First-principles data

Formula; Space group; Case; Functional; Remark; Result
BaSiCl6; Fm-3m; -; r²SCAN; -; "crystal density 2.163 g/cm³; average nearest-neighbor distance ⟨dNN⟩ 2.320 Å; lattice constant a 10.51 Å; mean nearest-neighbor distance dNN(Cl) 2.217 Å"
B2Al2N3As; Cmm2; -; HSE06; -; ΔEf -0.33 eV per atom
monoclinic C3 Nb2 W1; Cm; -; HSE12; -; volume per atom 11.0 Å3/atom
orthorhombic Ca1 F6 Hg1 Sr1; Imm2; -; PBEsol; -; compression modulus 86 GPa
CoTeI; Pmmn; at 2 GPa; rVV10; -; lowest q = 0 optical phonon frequency ν_opt (minus sign if imaginary) 52.43 1/cm
hexagonal F1 I2 Y1; P63/mmc; (11-20) in-plane biaxial strain of +1.5%; HSE06+D3; -; "calculated smallest direct gap 3.587 eV; E(ε) − E(0) 1.305 meV/atom; mean biaxial stress (tension positive) 0.552 GPa"
hexagonal Cu1 Eu2 P2 Pd1; P-6m2; using the Ca2PdCuP2 cell parameters; MACE-MPA-0 (machine-learned potential); without LO-TO splitting; highest optical phonon frequency at Γ 318 1/cm
tetragonal Ag2 Ga1 Se4 Y1; I-4; -; PBEsol; -; lowest q = 0 optical phonon frequency ν_opt (minus sign if imaginary) 17.67 1/cm
LaRhSn3; I4mm; -; rMS-RPBEl; -; ΔEf -0.73 eV per atom
orthorhombic C4 Hf1 Mo3; Cmmm; -; r²SCAN; -; "crystal density 9.887 g/cm³; average nearest-neighbor distance ⟨dNN⟩ 2.192 Å; lattice constant a 6.249 Å; lattice constant b 8.834 Å; lattice constant c 3.130 Å; Mo-site bond length averaged over the 6 nearest neighbours 2.200 Å"
Ba2CuAu; P63/mmc; -1.5% uniaxial strain along [1-100]; r²SCAN; -; "lattice constant a 4.574 Å; lattice constant c 16.63 Å; crystal density 5.835 g/cm³; average nearest-neighbor distance ⟨dNN⟩ 2.988 Å; shortest center-to-vertex distance in the Au coordination polyhedron 2.642 Å; d_max from Au to its first coordination shell 2.662 Å"
trigonal ordered Mg0.25Hg0.25Zn0.5Te; P3m1; (0001) in-plane biaxial strain of -3%; PBE0; -; volume per atom 30.4 Å3/atom